{"compound": "surface step Ru(C₂H₅)* + H* → Ru* + C₂H₆* on a Ru(0001) surface", "method": "harmonic transition-state theory on r2SCAN+rVV10//rev-vdW-DF2", "remark": "the same calculation in rev-vdW-DF2 missed its lab check on barriers; only an estimate, as no saddle converged", "log10 of the forward rate constant in s⁻¹ at 200 °C, per site at unit coverages": 3.9, "log10 of the forward rate constant in s⁻¹ at 300 °C, per site at unit coverages": 5.6, "log10 of the forward rate constant in s⁻¹ at 400 °C, per site at unit coverages": 6.9, "log10(k_rev/s⁻¹) at 300 °C, per site at unit coverages": 10.0}